Calculations on the reaction O-[C4H12NSi]* + Hf(MeCp)2Me2 → O-Hf(MeCp)2Me* + [C4H12NSi]Me (Hf(MeCp)2Me2 = dimethylbis(methylcyclopentadienyl)hafnium) at a full inhibitor layer of bis(dimethylamino)dimethylsilane (bound by SiMe2(NMe2)2 + H* → SiC4H12N* + C2H7N; 2.1 per nm²) on amorphous SiO2 surface bearing 4.1 OH groups per nm² (lateral cell area 1.45 nm², under 10 Pa of gas) with transition-state theory on ωB97M-V//r2SCAN+rVV10 (remark: not checked against measurements; a higher saddle may lie on the way; from a constrained structure, not a true saddle; one patch of a glass that a learned potential made; the slab has a lower form; with estimated vibrations) yield a lg(k/s⁻¹) for the reaction starting from the adsorbed state, 250 °C of -15.5.